1. cubic Ba$_2$O$_6$TiZr (Fm$\bar{3}$m), neutral Ba$_\text{i}$ center, 30-atom cell: PBEsol maximum atomic displacement in the host lattice 0.614 Å
2. YTaBr7Cl (P1): PBE+D3(BJ) mixing energy relative to YTaCl$_8$ and YTaBr$_8$ in the P2 structure 0.403 meV/atom
3. (001) orthorhombic CoNi$_2$Si$_6$ surface (Immm), 11.4 Å film: r²SCAN work function Φ 4.92 eV
4. Ta2Se (P4/nmm): r2SCAN+rVV10 DOS near E$_F$ (about ±0.4 eV) 0.512 states/eV per atom
5. (110) orthorhombic Ge$_4$ScTa surface (F222), 8.8 Å film: MACE-MPA-0 (machine-learned potential) E$_{surf}$ 1.38 J/m^2
6. rhombohedral As$_3$NaZn$_4$ (R$\bar{3}$m), Li$_\text{Zn}$ center (4-fold site), 6.25% Li: PBEsol (remark: doubtful) DOS near E$_F$ (about ±0.4 eV) 0.115 states/eV per atom
7. monoclinic Mg$_5$O$_7$Zn$_2$ (C2/m), neutral V$_\text{O}$ center (next to 4 Mg and 2 Zn), 42-atom cell, from the pure elements: PBE+D4 (remark: doubtful: it includes the strain energy of another functional's geometry) energy of formation 5.55 eV
8. (001) orthorhombic Mo$_2$Ta surface (Cmcm), 9.0 Å film: MACE-MPA-0 (machine-learned potential) E$_{surf}$ 2.86 J/m^2
9. GaS, Br$_\text{S}$ center in a sheet, 1 in 18: HSE06 (remark: doubtful) E$_{vac}$ − E$_{VBM}$ 4.10 eV
10. (100) tetragonal Ca$_2$Cl$_2$CuO$_2$ surface (I4/mmm), 7.7 Å film: PBE DOS near E$_F$ (about ±0.2 eV) 0.324 states/eV per atom
11. CdInAlO4 (R3m): SevenNet-0+D3(BJ) (machine-learned potential) (remark: without LO-TO splitting) maximum zone-center phonon frequency (no LO-TO splitting) 634 cm-1
12. hexagonal BaPtSb (P$\bar{6}$m2), Bi$_\text{Sb}$ center, 1 in 8: PBEsol length of lattice vector a 4.558 Å, c-axis lattice parameter 4.876 Å, average distance from the dopant site to its 3 nearest neighbors 2.719 Å, per-atom volume change ΔV/V$_0$ 0.637 %
13. monoclinic NbTe$_4$W (Cm): PBE+D3(BJ) volume 24.5 Å^3/atom
14. α-cristobalite O$_2$Si (P4$_1$2$_1$2): revPBE+D3(BJ) theoretical maximum bandgap in the neighbourhood of the Fermi energy 5.739 eV, theoretical electronic gap between occupied and empty levels 5.739 eV; vs observed: O2Si (hexagonal, P3121): band gap = 8.9 eV (direct)
15. HfTi2NbN4 (P3m1), Bi substituting for Ti (site 1 of 2), 1 in 8: PBE length of lattice vector a 3.055 Å, c-axis lattice parameter 10.76 Å, average distance from the dopant site to its 6 nearest neighbors 2.368 Å, per-atom volume change ΔV/V$_0$ 4.250 %
16. hexagonal Ge$_3$Si (P$\bar{6}$m2), neutral V$_\text{Ge}$ center (site 3 of 3), 32-atom cell, Ge-rich: LDA (remark: doubtful: it includes the strain energy of another functional's geometry) energy of formation 2.40 eV
17. (11$\bar{2}$0) rhombohedral Si$_3$Sn surface (R3m), 6.1 Å film, hydrogen-capped: HSE06@PBE theoretical band gap 2.07 eV
18. layered LiNbO$_2$, neutral V$_\text{O}$ center, 32-atom cell, from the pure elements: PBEsol (remark: doubtful: it includes the strain energy of another functional's geometry) energy of formation 5.88 eV
19. cubic BaO$_3$Zr (Pm$\bar{3}$m), As$_\text{O}$ center, 8.33% As: BLYP total magnetic moment per cell 1 Bohr magnetons, largest on-site spin moment 0.329 Bohr magnetons
20. (100) orthorhombic Co$_2$MoSi$_2$Ti surface (Pmn2$_1$), 3.6 Å film: PBE theoretical band gap 0.00 eV
21. orthorhombic Cl$_2$P$_2$TiZr (Pmm2), sheet, 2 layers: r²SCAN DOS near E$_F$ (about ±0.2 eV) 0.100 states/eV per atom
22. B2 NiAl (Pm-3m), (110) surface, 12.3 Å film: PET-OMat-S (machine-learned potential) E$_{surf}$ 1.57 J/m^2
23. GaAl2N3 (P3m1), neutral N vacancy (next to 1 Al and 3 Ga), 24-atom cell: revPBE (remark: doubtful) total magnetic moment per cell 0.097 Bohr magnetons, largest on-site spin moment 0.019 Bohr magnetons
24. orthorhombic Ba$_2$CuO$_3$ (Immm): PBEsol length of lattice vector a 3.783 Å, b-axis length 4.099 Å, c-axis lattice parameter 12.95 Å, mass density 6.385 g/cm^3, mean distance to the closest neighbouring atom 2.186 Å, min. internuclear distance 1.909 Å